Q: What does PBEsol+D3(BJ) give for Na2MgCdAs2 in P-4m2?
A: The enthalpy of formation is -0.53 eV/atom.

Q: What does HISS give for chalcopyrite SnCdAs2 in I-42d (+1% uniaxial strain parallel to [110])?
A: The cell volume per atom is 27.9 Å3/atom.

Q: What does r2SCAN give for Na3Ba3P2Sb in P-62m (remark: doubtful)?
A: The static εr is 19.8.

Task: estimate the HSE06 result for orthorhombic Ga3AlCa4O10 in Fmm2.
Answer: cell volume per atom 12.1 Å3/atom

Task: estimate the r2SCAN result for orthorhombic PtBaO3 in Cmcm.
Answer: VRH shear modulus G 65.24 GPa, Young's modulus (Voigt–Reuss–Hill average) 171.5 GPa, polycrystalline Poisson's ratio ν (Hill average) 0.314, longitudinal sound speed in the polycrystalline material 5.123 km s⁻¹ and transverse elastic wave velocity in the polycrystal 2.667 km s⁻¹

Q: What does PBEsol give for tetragonal Y2CaSbN in P4/mmm?
A: The lowest zone-center optical phonon frequency (negative if imaginary) is 105.7 cm-1.

Task: estimate the LDA result for YTiPO in P4/nmm (on the lattice of YRuPO).
Answer: calculated energy band gap 0.00 eV

Task: estimate the r2SCAN result for orthorhombic CoZr3 in Cmcm (sheared by +0.75% between the [010] and [001] axes).
Answer: mean NN distance 2.579 Å, minimum distance from Co to its nearest neighbors 2.565 Å and maximum distance from Co to its first-shell neighbors 2.616 Å